We ran r2SCAN+rVV10 on wurtzite Al0.75Sc0.25N with 8.33% Y on the cation sublattice (fully relaxed, single Al32Sc12Y4N48 SQS) (remark: this method missed its lab check) and found that its high-frequency relative permittivity ε_∞ perpendicular to c is 5.04 and its ε_∞,∥ is 5.22.